Simulation summary

Formula; Symmetry; System; Method; Remark; Result
Cu3AsSeS3; R3m; -; PBEsol; -; "density of states within about 0.4 eV of the Fermi level 0.418 states/eV per atom; shear modulus (Hill average) 25.00 GPa; Young's modulus (Hill average) 68.01 GPa; highest zone-centre vibration of the computed cell 325.1 cm⁻¹; energy of mixing from Cu3AsS4 and Cu3AsSe4 in the P-43m structure 4.541 meV/atom; Poisson's ratio (Hill average) 0.360"
silver indium selenide AgInSe2; #166; +1.5% (11-20) biaxial strain, out-of-plane dimension fixed; PBEsol; -; lowest optical phonon at the zone centre (negative if imaginary) 31.96 cm⁻¹
ordered ZrS1.25Se0.75; #6; -; r2SCAN+D3(BJ); -; mean distance from the Zr site to its 6 nearest neighbours 2.610 Å
Ag2Sc2SeSTe2; #1; fixed Ag2In2SeSTe2 cell; HSE06; without LO-TO splitting; highest zone-center phonon 339 cm-1
AuBiOSe; Cmme; on the lattice of AuBiOS; PBEsol; -; lowest optical phonon at the zone centre (negative if imaginary) 20.40 cm⁻¹
intermetallic Ca2RhNiZn; #44; -; PBEsol; -; bulk modulus 76 GPa
intermetallic NiCuAl2; #160; -; revTPSS; -; volume 13 Å³/atom
K5AuIBr3; #8; -; PBEsol; -; volume 37 Å³/atom
iron bismuth arsenide Fe4BiAs; #74; -; PBEsol; -; "density of states within about 0.4 eV of the Fermi level 0.825 states/eV per atom; spin polarisation near the Fermi level -24.66 %; shear modulus (Hill average) 33.01 GPa; Young's modulus (Hill average) 87.28 GPa; largest spin moment on one atom 2.618 μB; Poisson's ratio (Hill average) 0.322"
Cs3PS3; #160; -; PBEsol; -; static dielectric constant 9
ordered PtSe0.75S0.25; #121; -; r2SCAN; doubtful; hole mass (harmonic mean over directions) 0.621 m_e
SiGe5; #115; -; SOGGA; -; formation energy 0.0 eV/atom
rubidium barium tantalum oxide RbBa2TaO5; #71; fixed RbSr2TaO5 cell; PBEsol; -; "lowest optical phonon at the zone centre (negative if imaginary) 75.32 cm⁻¹; mean electronic relative permittivity 4.363; long-wavelength refractive index (mean over directions) 2.089"
intermetallic ZrHfPt; #129; fixed ZrTiPt cell; PET-OMat-S (machine-learned potential); without LO-TO splitting; highest zone-center phonon 251 cm-1
Tl3SO4F; P-43m; -; HSE06; -; formation energy -1.4 eV/atom
intermetallic CaZrBi2; #166; -; LDA; -; computed band gap 0.0 eV
Ga3AlP4; P-4m2; +1.5% biaxial strain in the (001) plane; BEEF-vdW; -; computed band gap 1.6 eV
Na2ZrCl6; I4/m; -; PBEsol; -; highest zone-centre vibration of the computed cell 335.6 cm⁻¹
cesium gold copper arsenide Cs4AuCuAs2; #12; at a pressure of 8 GPa; PBEsol; -; lowest optical phonon at the zone centre (negative if imaginary) 60.22 cm⁻¹
manganese germanide Mn2Ge; #194; under +1.5% shear between [0001] and [11-20]; PBEsol; -; lowest optical phonon at the zone centre (negative if imaginary) -55.83 cm⁻¹
AlInTe2; Cm; -; LDA; -; volume 27 Å³/atom
HfNbSi2C4; P3m1; -2.25% biaxial strain in the (0001) plane; MACE-MPA-0 (machine-learned potential); -; volume 13 Å³/atom
ordered Mg0.75Zn0.25O; #187; -0.75% (0001) biaxial strain; PBEsol; -; volume 11 Å³/atom
BeMgCd2Te2Se2; Cmm2; -; r2SCAN+D3(BJ); -; formation energy -0.7 eV/atom